Computed values

Compound & Space group & Case & Method & Result & observed \\
\hline
BeMgP$_{2}$ & C2 & - & LAK & crystal density 2.53 g/cc; energy relative to competing phases 355 meV atom⁻¹; total DOS at the Fermi energy 0.11 per eV per atom & - \\
TaScN$_{2}$ & P6$_{3}$/mmc & - & DFT (PBE) & crystal density 9.72 g/cc; energy relative to competing phases -118 meV atom⁻¹; cohesion energy 7.34 eV per atom; total DOS at the Fermi energy 0.01 per eV per atom & - \\
CoTl$_{3}$Cl$_{5}$ & I4/mcm & - & DFT (PBE) & crystal density 5.22 g/cc; energy relative to competing phases 8 meV atom⁻¹; cohesion energy 2.95 eV per atom & - \\
PdBaNa & Cmcm & spin-paired calculation & r²SCAN+rVV10 & crystal density 4.45 g/cc; cohesion energy 2.94 eV per atom; total DOS at the Fermi energy 0.362 per eV per atom & - \\
ordered Ba$_{0.5}$Sr$_{0.5}$MnO$_{3}$ & P$\bar{6}$m2 & - & r²SCAN+U & crystal density 5.47 g/cc; energy relative to competing phases 38 meV atom⁻¹ & - \\
Ni$_{12}$Ce$_{2}$P$_{7}$ & P$\bar{6}$ & - & DFT (r2SCAN) & crystal density 7.62 g/cc; energy relative to competing phases 25 meV atom⁻¹; cohesion energy 4.94 eV per atom; total DOS at the Fermi energy 0.74 per eV per atom & - \\
Pb2HfMoO6 & P-1 & - & r²SCAN+U & crystal density 9.63 g/cc; energy relative to competing phases 31 meV atom⁻¹ & - \\
Eu4Bi3 & I-43d & - & r²SCAN+rVV10 & crystal density 8.68 g/cc; energy relative to competing phases -42 meV atom⁻¹; cohesion energy 3.60 eV per atom; total DOS at the Fermi energy 1.23 per eV per atom & - \\
β-molybdenum digermanide & - & spin-paired calculation & DFT (r2SCAN) & crystal density 8.88 g/cc; cohesion energy 4.56 eV per atom; total DOS at the Fermi energy 0.116 per eV per atom & MoGe2 (β, MoSi2 type, I4/mmm): density = 8.91 g/cm³ (calculated from X-ray cell) \\
Ba4Ru3O10 & Cmce & - & DFT (r2SCAN) & crystal density 6.69 g/cc; energy relative to competing phases -15 meV atom⁻¹; cohesion energy 5.43 eV per atom & - \\
RhF$_{7}$ & Fmm2 & - & DFT (r2SCAN) & crystal density 3.35 g/cc; energy relative to competing phases 192 meV atom⁻¹; cohesion energy 2.51 eV per atom & - \\
Ti2SiO6 & Fdd2 & - & r²SCAN+U & crystal density 3.58 g/cc; energy relative to competing phases 139 meV atom⁻¹ & - \\
RuDyB$_{2}$ & Pnma & - & DFT (PBE) & crystal density 9.49 g/cc; energy relative to competing phases -13 meV atom⁻¹; total DOS at the Fermi energy 0.70 per eV per atom & - \\
ReLaSi & P4/nmm & - & DFT (PBE) & crystal density 9.04 g/cc; energy relative to competing phases 102 meV atom⁻¹; cohesion energy 5.95 eV per atom; total DOS at the Fermi energy 0.80 per eV per atom & - \\
FeNbSi & Pnma & - & DFT (r2SCAN) & crystal density 7.06 g/cc; energy relative to competing phases -55 meV atom⁻¹; cohesion energy 5.82 eV per atom; total DOS at the Fermi energy 0.59 per eV per atom & - \\
cesium tetrabromothallate(III) & I4$_{1}$/a & - & r²SCAN+rVV10 & crystal density 4.48 g/cc; energy relative to competing phases 35 meV atom⁻¹; cohesion energy 2.60 eV per atom & - \\
KBiAs & C2/m & - & r²SCAN+rVV10 & crystal density 5.19 g/cc; energy relative to competing phases 62 meV atom⁻¹; cohesion energy 2.53 eV per atom; total DOS at the Fermi energy 0.05 per eV per atom & - \\
WAlSi & P3212 & - & DFT (r2SCAN) & crystal density 9.34 g/cc; energy relative to competing phases -6 meV atom⁻¹; cohesion energy 5.66 eV per atom; total DOS at the Fermi energy 0.49 per eV per atom & - \\
CdPbSe$_{2}$ & P3m1 & - & r²SCAN+rVV10 & crystal density 6.75 g/cc; energy relative to competing phases 49 meV atom⁻¹; cohesion energy 3.11 eV per atom & - \\
Al$_{3}$OsRe$_{4}$ & P4/mmm & - & DFT (r2SCAN) & crystal density 14.99 g/cc; energy relative to competing phases 22 meV atom⁻¹; cohesion energy 6.47 eV per atom; total DOS at the Fermi energy 0.48 per eV per atom & - \\
Cr$_{2}$TlLiS$_{4}$ & Imma & - & DFT (PBE) & crystal density 4.93 g/cc; energy relative to competing phases 151 meV atom⁻¹; cohesion energy 3.68 eV per atom; total DOS at the Fermi energy 0.11 per eV per atom & - \\
tetragonal bismuth cobaltite & P4mm & - & r²SCAN+U & crystal density 7.95 g/cc; energy relative to competing phases 42 meV atom⁻¹ & - \\
orthorhombic SRO & - & - & DFT (PBE) & crystal density 6.33 g/cc; energy relative to competing phases -5 meV atom⁻¹; cohesion energy 5.33 eV per atom; total DOS at the Fermi energy 0.33 per eV per atom & density = 6.484 g/cm³ (orthorhombic) \\
antimony trifluoride & Pnma & - & DFT (r2SCAN) & crystal density 4.57 g/cc; energy relative to competing phases -79 meV atom⁻¹; cohesion energy 3.77 eV per atom & SbF3 (Ama2): density = 4.38 g/cm³, cohesive energy = 3.66 eV per atom (heats of formation) \\
Mn$_{3}$ZnCu$_{2}$O$_{8}$ & R$\bar{3}$m & - & r²SCAN+rVV10 & crystal density 5.75 g/cc; cohesion energy 4.78 eV per atom & - \\
BeOs & Pm$\bar{3}$m & - & DFT (r2SCAN) & crystal density 15.29 g/cc; cohesion energy 5.97 eV per atom; total DOS at the Fermi energy 0.71 per eV per atom & - \\
Ir$_{2}$HgS$_{4}$ & Fd$\bar{3}$m & - & DFT (r2SCAN) & crystal density 8.82 g/cc; energy relative to competing phases -25 meV atom⁻¹; cohesion energy 4.26 eV per atom & - \\
TaMoO4 & I41md & - & r²SCAN+U & crystal density 7.85 g/cc & - \\
CsSn2Se5 & C2 & - & r²SCAN+rVV10 & crystal density 4.83 g/cc; energy relative to competing phases 62 meV atom⁻¹; cohesion energy 3.27 eV per atom & - \\
RuAgRb$_{2}$Br$_{6}$ & P$\bar{3}$m1 & - & DFT (r2SCAN) & crystal density 4.35 g/cc; energy relative to competing phases 19 meV atom⁻¹; cohesion energy 2.93 eV per atom & - \\
CrCs$_{2}$Cl$_{6}$ & Fm$\bar{3}$m & - & r²SCAN+U+rVV10 & crystal density 3.44 g/cc; energy relative to competing phases 55 meV atom⁻¹ & - \\
MoVLiO$_{6}$ & P2 & - & r²SCAN+U & crystal density 2.34 g/cc; energy relative to competing phases 60 meV atom⁻¹ & - \\